Computed values

Formula	Space group	Theory	Result
NiPtIr2Si4	#6	GGA-PBEsol	mean atomic volume 13.9 Å^3/atom
V3GeS4O	#187	GGA-PBE	computed VBM–CBM gap 0.00 eV
MgTiO3 (magnesium titanate)	#99	SevenNet-0 (machine-learned potential)	lowest zone-center optical phonon frequency (negative if imaginary) 51.00 cm^-1
ScNaCs2F6	#225	r²SCAN	mean atomic volume 17.1 Å^3/atom